Calculated properties

Calculations on ZrTiSn2Se2 (P4mm) (at 1 GPa) with N12 yield a DOS near E$_{F}$ (about ±0.2 eV) of 0.425 states/eV per atom.
Calculations on C$_{12}$H$_{12}$Br$_{2}$Cl$_{2}$CuN$_{2}$ (P$\bar{1}$, #2) with DFT-LDA yield a highest spin moment of any atom of 0.438 μ_B.